Formula; Symmetry; System; Functional; Remark; Result
BeCu₂GeSe₄; I-42m; substitutional Sb impurity at the Se site, 1 in 16; DFT-PBEsol; -; electronic density of states near the Fermi level (within about 0.4 eV) 0.231 states/eV per atom
HfZr₃C₂N₂; Pmm2; substitutional Nb impurity at the Zr site (site 3 of 3), 1 in 12; DFT-PBEsol; -; electronic density of states near the Fermi level (within about 0.4 eV) 0.265 states/eV per atom
BaPt₂Ga₂; I4/mmm; neutral Ga monovacancy, 25-atom cell; OFR2; -; electronic density of states near the Fermi level (within about 0.4 eV) 0.503 states/eV per atom
RuCo₂Ni; Pmm2; -; DFT-PBEsol; -; "electronic density of states near the Fermi level (within about 0.4 eV) 1.254 states/eV per atom; spin polarization near the Fermi level -10.32 %; maximum local spin moment 1.626 μB"
Pd5Sn7; I4mm; -; MS1; -; electronic density of states near the Fermi level (within about 0.4 eV) 0.361 states/eV per atom
TiHf₂NbC₄; P2/m; -; SCAN+rVV10; -; electronic density of states near the Fermi level (within about 0.4 eV) 0.227 states/eV per atom
TiNi₆Ga; P4/mmm; -; DFT (r2SCAN); -; electronic density of states near the Fermi level (within about 0.4 eV) 0.750 states/eV per atom
TiNbGaAl; Pmmm; substitutional Mn impurity at the Ti site, 1 in 8; DFT (r2SCAN); -; "electronic density of states near the Fermi level (within about 0.4 eV) 0.529 states/eV per atom; spin polarization near the Fermi level 0.61 %; M_tot per cell 3.61 μB; maximum local spin moment 3.663 μB"
Ru₂RhCo₃Al₆; Pm; -; DFT-PBEsol; -; electronic density of states near the Fermi level (within about 0.4 eV) 0.463 states/eV per atom
Pt₃NiAl₄; P4/mmm; neutral Pt monovacancy (8-fold site), 32-atom cell; r2SCAN+rVV10; -; electronic density of states near the Fermi level (within about 0.4 eV) 0.360 states/eV per atom
Ca₂PtAu; Fm-3m; -; r2SCAN+D3(BJ)-ATM; -; electronic density of states near the Fermi level (within about 0.4 eV) 0.444 states/eV per atom
HfTa₄Si₃; I4/mcm; -; TM; -; electronic density of states near the Fermi level (within about 0.4 eV) 0.586 states/eV per atom
Fr₂VBr₆; Fm-3m; substitutional In impurity at the vanadium site, 1 in 4; DFT (r2SCAN); doubtful: the cells may be in different spin or electronic states, so their differences needn't come from the stated change; "electronic density of states near the Fermi level (within about 0.4 eV) 0.515 states/eV per atom; spin polarization near the Fermi level 34.10 %"
BaW₄O₁₂; Im-3m; neutral O monovacancy, 34-atom cell; r2SCAN+SOC; -; electronic density of states near the Fermi level (within about 0.4 eV) 0.242 states/eV per atom
La2Pt4GeSi3; P-4m2; -; mBEEF; -; electronic density of states near the Fermi level (within about 0.4 eV) 0.485 states/eV per atom
ScCu5Ga7; C2; -; HSE12; -; electronic density of states near the Fermi level (within about 0.4 eV) 0.201 states/eV per atom
Hf₃Ru₂Ir; P4/mmm; neutral Ru monovacancy, 24-atom cell; DFT-PBEsol; -; electronic density of states near the Fermi level (within about 0.4 eV) 0.482 states/eV per atom
Hf₄RhCu; P4/mmm; neutral Hf monovacancy (next to 4 Cu and 9 Hf), 24-atom cell; hybrid DFT (HSE06); -; electronic density of states near the Fermi level (within about 0.4 eV) 0.650 states/eV per atom
Ta3Bi2S6; P63/mcm; -; DFT-PBEsol; -; electronic density of states near the Fermi level (within about 0.4 eV) 0.376 states/eV per atom
Sr₅AgO₆; C2/m; -; hybrid DFT (HSE06); -; electronic density of states near the Fermi level (within about 0.4 eV) 0.245 states/eV per atom
NpFe₂Si₂; I4/mmm; substitutional Cu impurity at the Fe site, 1 in 10; DFT-PBEsol; -; "electronic density of states near the Fermi level (within about 0.4 eV) 1.777 states/eV per atom; spin polarization near the Fermi level 60.14 %; M_tot per cell 14.86 μB; maximum local spin moment 3.098 μB"
AuSbTe₂; Cmmm; neutral Au self-interstitial, 32-atom cell; r2SCAN+SOC; -; electronic density of states near the Fermi level (within about 0.4 eV) 0.440 states/eV per atom
MgWPt2; P4/mmm; Cd substituting for Mg, 1 in 8; DFT-PBEsol; -; electronic density of states near the Fermi level (within about 0.4 eV) 0.497 states/eV per atom
Au₆Ag₅Ge; C2/m; -; DFT-PBEsol; -; "electronic density of states near the Fermi level (within about 0.4 eV) 0.286 states/eV per atom; Voigt–Reuss–Hill shear modulus 22.60 GPa; modulus of elasticity (Hill average) 64.38 GPa; νH 0.424; longitudinal sound velocity vl (polycrystalline) 3.420 km/s; vt (polycrystal) 1.240 km/s"
1T-titanium(IV) telluride; -; substitutional Sc impurity at the Ti site, 1 in 9; HISS; -; electronic density of states near the Fermi level (within about 0.4 eV) 0.148 states/eV per atom
TiAl₂; I4/mmm; -; DFT (r2SCAN); -; electronic density of states near the Fermi level (within about 0.4 eV) 0.589 states/eV per atom
2H-niobium(IV) selenide; -; -; DFT (LDA); doubtful: the average over energy may be far from the value at the Fermi level itself, and can even change the other way; electronic density of states near the Fermi level (within about 0.4 eV) 0.759 states/eV per atom
IrAl₃; P6₃/mmc; substitutional Pt impurity at the Ir site, 25% Pt; optB88-vdW; -; electronic density of states near the Fermi level (within about 0.4 eV) 0.209 states/eV per atom
MnCu4ZnAl2; P4/mmm; -; DFT-PBEsol; -; "electronic density of states near the Fermi level (within about 0.4 eV) 0.379 states/eV per atom; spin polarization near the Fermi level -18.22 %; maximum local spin moment 3.140 μB"
Ca₂Rh₄GaSn₃; C222; substitutional Bi impurity at the Sn site (4-fold site), 1 in 9; hybrid DFT (HSE06); -; electronic density of states near the Fermi level (within about 0.4 eV) 0.380 states/eV per atom
SrPdP; P-6m2; neutral interstitial H atom, 24-atom cell; HISS; doubtful; electronic density of states near the Fermi level (within about 0.4 eV) 0.230 states/eV per atom
BaPdN; P4₂/mmc; substitutional Cl impurity at the N site, 1 in 8; DFT-PBEsol; -; electronic density of states near the Fermi level (within about 0.4 eV) 0.433 states/eV per atom